MACE-MPA-0 (machine-learned potential) run on Sr3O2S (space group P-3m1) finished: E_form = -2.5 eV per atom
DFT-LDA run on Sr2ZrSnO6 (space group C2/m) (remark: doubtful: it includes the strain energy of another functional's geometry) finished: E_form = -3.2 eV per atom
DFT-LDA run on SbB3N4 (space group Pmm2) (remark: doubtful: it includes the strain energy of another functional's geometry) finished: E_form = -0.2 eV per atom
PBE+U run on GdCu8As2P3 (space group Pmmn) finished: E_form = -0.2 eV per atom
GGA-PBEsol run on cubic Laves phase ZrZn2 finished: E_form = -0.3 eV per atom; vs expt.: formation enthalpy = -148 kJ/mol (298 K)
GGA-PBEsol run on SnF2 (space group P42/mnm) finished: E_form = -2.2 eV per atom; vs expt.: SnF2 (monoclinic, C2/c): formation enthalpy = -649 kJ/mol
MACE-MPA-0 (machine-learned potential) run on Ba2ZrTiO6 (space group Fm-3m) finished: E_form = -3.3 eV per atom
r²SCAN run on Ag2AlGaTe4 (space group I-4) finished: E_form = -0.4 eV per atom
WC run on MgSc (space group R-3m) (remark: doubtful: it includes the strain energy of another functional's geometry) finished: E_form = 0.0 eV per atom
r2SCAN+rVV10 run on PbSn3O4 (space group Cm) (remark: doubtful: it includes the strain energy of another functional's geometry) finished: E_form = -1.3 eV per atom
AM05 run on MgSiN2 (space group R-3m) finished: E_form = -1.2 eV per atom
GGA-PBEsol run on Cu3In2ScO6 (space group C2/m) finished: E_form = -1.6 eV per atom